DFT results

hexagonal Cu$_{3}$Sn (P6$_{3}$/mmc, No. 194) (monocrystalline with (0001) top facet, current flow along [11-20], zero surface specularity) was studied in r2SCAN + a Boltzmann size-effect model (remark: not checked against measurements; its bulk resistivity comes from a calculation that missed its lab check), where its resistivity of a 5 nm wide square wire at 295 K equals 23.0 μΩ·cm, its resistivity of a 10 nm wide square wire at 295 K equals 15.5 μΩ·cm and its resistivity of a 20 nm wide square wire at 295 K equals 11.6 μΩ·cm.
Within rev-vdW-DF2//r2SCAN+rVV10, GaMe3 adsorbed on α-quartz SiO2(0001) with 9.7 geminal silanols per nm² (adsorbed as the whole molecule, 0.70 per square nanometre) (remark: the same calculation in r2SCAN+rVV10 missed its lab check) is found to have a ΔE$_{ads}$ (negative means binding) of -0.52 eV.
Within harmonic transition-state theory on rev-vdW-DF2, the elementary step CH$_{2}$N* → CH$_{2}$* + N* at the Al/Ni-terminated (110) surface of NiAl (remark: this method missed its lab check on barriers) is found to have a base-10 logarithm of the forward reaction rate constant in s⁻¹ at 200 °C of -5.4, a base-10 logarithm of the forward reaction rate constant in s⁻¹ at 300 °C of -2.1, a base-10 logarithm of the forward reaction rate constant in s⁻¹ at 400 °C of 0.2 and a 300 °C reverse rate constant per site at unit coverages, log10(k/s⁻¹) of 2.4.
Within rev-vdW-DF2, additional H adatom on Mo(321) already carrying 10.8 H atoms/nm² (cell cross-section 1.11 nm^2) is found to have a Bader net charge Q$_{ads}$ of -0.41 e, a ΔΦ$_{ads}$ of 0.01 eV and a top harmonic vibrational frequency of the adsorbed species of 1137 cm^-1.
the reaction Ir(acac)(CO)2* + H* → Ir(CO)2* + Hacac* on Si-terminated IrSi(011) (axes b < a < c) (Hacac: acetylacetone (enol), acac: acetylacetonate) was studied in optB88-vdW//rev-vdW-DF2 (remark: the same calculation in rev-vdW-DF2 missed its lab check; only an estimate, as no saddle converged), where its reaction barrier referenced to the separately adsorbed reactants equals 1.29 eV.
Within B2GP-PLYP-D3(BJ)//ωB97X-D3(BJ), the gas-phase ion-pair formation e⁻ + BF2(OH2) → BF(OH2)⁺ + F⁻ + e⁻ (remark: not checked against measurements) is found to have a thermochemical reaction threshold ΔE(0 K) of 9.58 eV.
Within harmonic transition-state theory on RPBE//rev-vdW-DF2, the reaction Ru(CH3)Cl(CO)3* + H* → RuCl(CO)3* + CH4* on Al-terminated RuAl(100) is found to have a log₁₀(k$_{1}$/s⁻¹), forward step, per site with θ = 1 for each adsorbed reactant, T = 200 °C of 0.3, a log₁₀(k$_{1}$/s⁻¹), forward step, per site with θ = 1 for each adsorbed reactant, T = 300 °C of 2.5, a log₁₀(k$_{1}$/s⁻¹), forward step, per site with θ = 1 for each adsorbed reactant, T = 400 °C of 4.0 and a 300 °C reverse rate constant per site at unit coverages, log10(k/s⁻¹) of -7.7.
Within r2SCAN+rVV10, B1-phase AlN with Lu occupying 8.33% of cation sites (fully relaxed, single Al$_{44}$Lu$_{4}$N$_{48}$ SQS) is found to have a mean net Bader charge of Al of 2.54 e, a mean net Bader charge of Lu of 1.94 e and a mean net Bader charge of N of -2.49 e.